Computed values

| Compound | Symmetry | System | Method | Remark | Result |
|---|---|---|---|---|---|
| a free-standing (111) film of 5 cation layers cut from non-polar orthorhombic (Pbcn) HfO2 | - | indexed on a 4.9 × 5.7 × 5.2 Å cell, at -1.5% biaxial strain, bare | r²SCAN+rVV10 | not checked against measurements; the film left that phase as it relaxed, and what it became depends on the search; the k-mesh can miss a band edge | ionisation energy (mean of both faces) 7.35 eV; electron affinity (mean of both faces) 2.78 eV; calculated band gap (counting any surface states) 4.57 eV |
| third transition state in the aqueous cleavage of the Si-Si bond of SiH2(OH)-Si(SiH3)2GeH3 (a cluster model of SiGe) by HF2⁻ | - | 3 further explicit waters, etchant at 1 mol/L, associative path; at this point: Si-Si breaks and H transfer | ωB97M-V/SMD//B3LYP-D4 | - | Si-Si Wiberg bond order (bond to the leaving group) 0.34; intrinsic atomic orbital charge on the central Si 1.31 e; intrinsic atomic orbital charge on the leaving Si -0.37 e |
| cubic NiSi2 | Fm-3m, cubic | free-standing (111) slab, 0.93 nm thick,, 9 atomic layers thick, Si surface and Ni subsurface layers on each side, 0.78 Å apart before relaxation | RPBE on rescaled r²SCAN geometries | this method missed its lab check on elements' work functions | work function 4.44 eV |
| RuCp2 adsorbed on amorphous Si2N2O with 1.7 NH2, 3.4 OH and 3.4 NH per nm² | - | 0.85 intact molecules per nm² | ωB97M-V//r²SCAN+rVV10 | not checked against measurements; one small patch, and a learned potential made the glass; the surface is metastable, as it has a lower form | adsorption energy (negative if bound) -0.85 eV |
| reaction MoO2(acac)2(g) + chd(g) → Mo(s) + C6H6(g) + 4 CH3CHO(g) + 2 CO(g) | - | acac: acetylacetonate, chd: 1,3-cyclohexadiene | CCSD(T) with measured sublimation enthalpies | - | reaction enthalpy at 298 K 3.10 eV |
| Ba-doped polar orthorhombic HfO2 (Pca2₁) with Ba on 3.12% of cation sites and charge-compensating vacancies on 1.56% of O sites | - | Hf31BaO63 SQS supercell, one configuration, matched to the polar phase's (111) plane at 0% biaxial strain, own lowest-energy orientation | r²SCAN+rVV10 | not checked against measurements | calculated band gap (counting any defect levels) 4.50 eV |
| CH3F adsorbed on Si(100)-(2×1), with one Cl on each dimer atom | - | coverage 0.85 per nm², intact | ωB97M-V//r²SCAN+rVV10 | not checked against measurements | adsorption energy (negative if bound) -0.17 eV |
| bond-breaking attack of HF with H3O⁺ on the Si–Si bond of the Si model cluster SiH(SiH3)2-SiH3 in water | - | 3 additional explicit water molecules, 1 M preassociated etchant, direct pathway without an adduct, not the lowest pathway found | ωB97M-V/C-PCM//B3LYP-D4 | this method missed its lab check | Gibbs energy barrier at 25 °C (largest rise from the reactants or any minimum reached first) 168.9 kJ/mol |
| α-cristobalite SiO2(101) with 4.9 F per nm² | - | etch step (*O)2SiF2 + HCl(g) → (*O)SiClF2 + *OH (HCl breaking the Si-O back bond; once the site has reacted with 1 HF), 1.63 nm² cell | RPBE//r²SCAN+rVV10 | not checked against measurements | adsorption energy before reaction (negative if bound) 0.11 eV; reaction energy (from the separated reactants to the product) 0.78 eV; reaction energy (from the separated reactants to the product, at the best site found) 0.19 eV |
| a Si dangling bond (backed by two Ge and one O) near the interface of HfO2/SiO2 on Si0.75Ge0.25(001) strained to Si | - | 0.4 Å into the Si0.75Ge0.25 from interface 4, the lower (001) face of Si0.75Ge0.25 against SiO2, total charge 0, reaction: Si-H + H2O → Si-OH + H2 | HISS | one path at one site in one model; more than one step, with one saddle converged; not checked against measurements | energy of the transition state relative to the neutral passivated site alone and H2O in the gas 1.33 eV |
| P solute at the fcc Rh Σ7 (321)[-111] STGB | - | solute in interstitial positions, 3.7 per nm² of boundary area | LAK + Landauer transport | the same calculation in r2SCAN missed its lab check on pure metals' clean boundaries; may not be converged | specific resistance added to the clean boundary's -0.002 fΩ m²; specific resistance 0.492 fΩ m²; mean electron reflection probability 53.4 %; Landauer conductance per area 1.085 ×10¹⁵ S/m² |
| a free-standing (110) film of 5 cation layers cut from monoclinic (P21/c) ZrO2 | - | bare | r²SCAN+rVV10 | not checked against measurements | mean bond length of O bound to 2 cations (at the face with the lower vacuum level) 1.99 Å; mean Bader charge of O bound to 2 cations (at the face with the lower vacuum level) -1.24 e; mean bond length of O bound to 3 cations (at the face with the lower vacuum level) 2.12 Å; mean Bader charge of O bound to 3 cations (at the face with the lower vacuum level) -1.32 e |
| (Ca, Si)-codoped w-GaN with Ca on 25% and Si on 25% of cation sites | - | 0 GPa, Ga24Ca12Si12N48 quasirandom supercell, single configuration | r²SCAN+rVV10 | the same calculation in HSE06 missed its lab check | calculated band gap (counting any defect levels) 1.79 eV |
| GaAs | F-43m | under a constant hydrostatic tension of 2 GPa, in tension along [111], other stresses relaxed, stress and strain counted from the hydrostatic state | DFT-r2SCAN | - | lowest phonon frequency (over a small supercell's wavevectors without the translations, negative if imaginary, at 12.5% tensile strain) 2.06 THz |
| bare CoSi2(111) slab whose topmost trilayer is Si–Co–Si | - | O atom (bonded to O, and to Si and Co of the surface; one of 2 alike) of intact adsorbed O3, adsorbate coverage of 0.91 per nm² | PBEsol ΔSCF on r²SCAN+rVV10 geometries | its lab check passed, but had no case like this; at best metastable, as a reacted form is lower | core-level O 1s binding energy (from the Fermi level, calibrated to one measured line) 531.93 eV |
| InGaZnO4 | P2/m | vacancy of Ga, Ga and Zn ordered in rows, charge -2, spin 1/2, about Cs symmetry, nucleus: Ga with 5 O at 1.81 to 2.15 Å, 2.15 Å from the atom with the most spin | DD-PBE0 on HSE06 geometries | this charge is never the stable one; a lower, rearranged state exists; the state is in doubt | quadrupole coupling eQVzz/h of ⁶⁹Ga -20.8 MHz; net spin on the atom (in its Voronoi cell) -0.005 electrons |
| the aqueous equilibrium [Bi(H2O)8]³⁺ + C5H7O2⁻ ⇌ [Bi(C5H7O2)(H2O)6]²⁺ + 2 H2O | - | ligand, in any protonation state: acetylacetonate | ωB97M-V/C-PCM//B3LYP-D4 with no outer waters | the same calculation in ωB97M-V/SMD missed its lab check | log10 of the binding constant at 25 °C 28.4 |
| B4-type AlN with 16.7% of its cation sites occupied by In, columnar dopant ordering along the c axis | - | no external stress, supercell composition Al40In8N48 | DFT-r2SCAN | not checked against measurements | lattice constant a 3.178 Å; lattice constant c 5.098 Å |
| cyclo[C(CHCH)CHCHCHCH](ads) + O(ads) → cyclo[C(CHCH)CCHCHCH](ads) + OH(ads) on Ir(211) | - | - | rev-vdW-DF2 | not checked against measurements | reaction energy (each species adsorbed separately) 0.02 eV |
| gas-phase reaction MoCpMe(CO)3 → MoMe(CO)3 + Cp | - | - | a collision-limit estimate on CCSD(T)//PBE0-D3(BJ) | not checked against measurements | log10 of an upper bound on the high-pressure rate constant in s⁻¹ (200 °C) -27.0; log10 of an upper bound on the high-pressure rate constant in s⁻¹ (300 °C) -18.6; log10 of an upper bound on the high-pressure rate constant in s⁻¹ (400 °C) -12.7 |
| pristine W(110) | - | reaction C6H6N* + H2O → aniline + OH* at a full inhibitor layer of aniline (bound by aniline → C6H6N* + ½ H2; 2.0 per nm²), simulation cell cross-section 1.48 nm² | RPBE//r²SCAN+rVV10 | r2SCAN+rVV10 missed its lab check on layers' densities and losses; a higher saddle may lie on the way; the saddle covers only part of the step; the top comes before the co-reactant splits | transition-state energy (relative to the separated reactants) 0.11 eV |
| 4H-SiC | - | fluorine incorporated on the carbon sublattice (F_{C}), C_k site, net magnetic moment 0 μB when the charge is +1 and 1 μB when it is 0 | HISS | - | mass-weighted displacement ΔQ between the charge states (+1/0) 2.04 amu^½ Å; largest displacement of an atom between the charge states (+1/0) 0.31 Å |
| F-doped silicon oxide (SiOF) with 7 at.% F (amorphous Si36F8O68 model) | - | reaction Si-O + H2O → Si-OH + H-O of one molecule with one Si-O bond, at a typical Si–O–Si linkage of 150°, breaking bond 1.62 Å, target Si bonded to 4 O, leaving O to 2 Si | r²SCAN on r²SCAN+rVV10 geometries | not checked against measurements; the glass is a bond-switching model | energy of the molecule beside the bond before it reacts (relative to the free gas and the empty glass) -0.30 eV |
| isolated neutral Co–Y atom pair | - | energies in the center-of-mass system, collision at zero impact parameter, lowest state found | scalar-relativistic LDA | not checked against measurements | distance of closest approach (at 1000 eV) 0.590 Å; distance of closest approach (at 3000 eV) 0.4105 Å |
| gaseous InH2I | - | name: dihydridoiodoindium | ωB97X-D3(BJ) | - | In-H distance (center to ligand) 1.704 Å; In-I distance 2.628 Å; H-In-H angle 130 degrees; H-In-I angle 115 degrees |
| bcc W(110) / Rh2Si-terminated MnP-type RhSi(101) junction | - | lower crystal first, 11:3 ratio of surface cells, max. strain 2.2%, 4° between close-packed directions of adjacent crystals | DFT-r2SCAN | an idealized interface | interlayer spacing (between the lower W and the upper RhSi) 2.24 Å; shortest W-Si distance (between the lower W and the upper RhSi) 2.58 Å; shortest W-Rh distance (between the lower W and the upper RhSi) 2.53 Å |
| gas-phase dissociative ionization e⁻ + SnEtCl2 → SnCl2 + C2H5⁺ + 2 e⁻ | - | - | PBE0-D3(BJ)//ωB97X-D3(BJ) | not checked against measurements | thermochemical threshold energy at 0 K 9.05 eV |
| aqueous cleavage of the B-O bond of [B(OH)3-OSiH3]⁻ (a cluster model of borosilicate glass) by HF with H3O⁺ | - | 3 further explicit waters, etchant at 1 mol/L, its parts already together, dissociative path | PBE0-D3(BJ)/SMD//B3LYP-D4 | this method missed its lab check | Gibbs energy of the reactant complex relative to the separated reactants (25 °C) -37.3 kJ/mol; Gibbs energy of the first transition state relative to the separated reactants (B-O breaks, 25 °C) -12.5 kJ/mol; Gibbs energy of the intermediate relative to the separated reactants (with the bond broken and nothing in its place, 25 °C) -53.5 kJ/mol; Gibbs energy of the second transition state relative to the separated reactants (B-F forms and H transfer, 25 °C) -16.4 kJ/mol; Gibbs energy of the product complex relative to the separated reactants (25 °C) -48.0 kJ/mol |
| GaP | - | arsenic incorporated on the gallium sublattice (As_{Ga}), charge 0, atom: P with 3 Ga at 2.36 Å and 1 As at 2.47 Å, 2.5 Å from the defect | r²SCAN ΔSCF | such values missed their lab check, which had only other elements | core-level P 2p binding-energy shift (relative to the perfect crystal) -0.02 eV; initial-state part of the P 2p shift (relative to the perfect crystal) 0.30 eV; final-state (screening) part of the P 2p shift (relative to the perfect crystal) -0.32 eV |
| Ta(NH2)F4_ad + H_ad → Ta(NH2)F3_ad + HF_ad on TaN(10-11) (ε phase, N-terminated) | - | - | rev-vdW-DF2 | this method missed its lab check; a reactant or product has no intact minimum | activation barrier from the separately adsorbed reactants 2.35 eV |
| periodic stack of TiO2 and GeO2 (110) layers sharing one rutile lattice | - | 1 and 1 cation planes in turn, stress-free, space group Pmmm, the ideal rutile cell's axes a ≤ b, single domain at 0 K and fixed strain | r²SCAN+rVV10 with PBEsol's Born charges and ε∞ | this method missed its lab check; functionals disagree on whether it's polar; undoped rutile TiO2 comes out much too soft | mean static permittivity 127; static permittivity normal to the layers 27.4; static permittivity along a 38.7; static permittivity along b 38.7; static permittivity along c 304 |
| amorphous In-Ga-O with In:Ga = 1:2 | - | O atom (neighbours Ga at 1.81 Å (which has 4 O), Ga at 1.90 Å (6 O), In at 2.02 Å (5 O); 2.5 Å from the defect) at an O vacancy holding one H (charge +1; as H on metal; the missing O was bonded to 2 In and 2 Ga; nearest metals Ga at 1.8 Å, Ga at 2.2 Å, In at 2.3 Å, In at 2.7 Å and Ga at 3.5 Å) | LAK ΔSCF on r²SCAN geometries | not checked against measurements; a learned potential made the glass; includes a lasting rearrangement of the glass; without the cell's charged background, about 0.2 eV higher per unit of positive charge | core-level O 1s binding-energy shift (relative to its element's mean in the defect-free film) -0.10 eV |